DFT results

crystal	space group	case	functional	remark	result
Ga₂AsSb	R3m	(10-10) plane strained biaxially by +2%, remaining dimensions unchanged	LDA	-	density of electronic states g(E) within roughly 0.2 eV on either side of the Fermi level 0.036 states/eV per atom
Pb₄Bi₄Se₅Te₅	Pm	+2.4% biaxial strain parallel to (001)	r²SCAN+rVV10	-	volume 32.4 Å³ per atom
Al₂GeSe	I-42d	(001) plane strained biaxially by -2.4%, remaining dimensions unchanged	r2SCAN	-	theoretical direct gap Eg,dir 1.691 eV
TaW6Ti	P4/mmm	-	PBEsol	without LO-TO splitting	highest-frequency Γ mode without LO–TO splitting 305 1/cm
Ag2SnSe2Te	Cmc21	at 0.5 GPa	PBEsol	-	volume 28.3 Å³ per atom
Cs₂NaTiCl₆	Fm-3m	under an applied pressure of 6 GPa	optB88-vdW	-	magnetization M 0.10 μB per atom
LiAgPb₂Cl₆	R3	-	MS1	doubtful: it includes the strain energy of another functional's geometry	ΔEf -1.13 eV/atom
PtAgF₆	R-3	-	PBEsol	-	ΔEf -1.26 eV/atom
OsO4	C2/c	at 1.5 GPa	GW (G₀W₀@r²SCAN)	-	theoretical direct gap Eg,dir 6.401 eV; 50th-percentile optical transition energy 9.541 eV
SbAuF6	Fm-3m	-	PBEsol	-	ΔEf -1.75 eV/atom
La2Fe2CoPtB4	C222	+1.5% uniaxial strain along [001]	HSE06	-	density of electronic states g(E) within roughly 0.2 eV on either side of the Fermi level 0.271 states/eV per atom; energy difference ΔE with respect to the unstrained lattice 3.125 meV/atom; σ (uniaxial, tension positive) 4.681 GPa
Sc₃GaO	Pmmm	-	MACE-MPA-0 (machine-learned potential)	-	ΔE relative to Pm-3m 105.8 meV/atom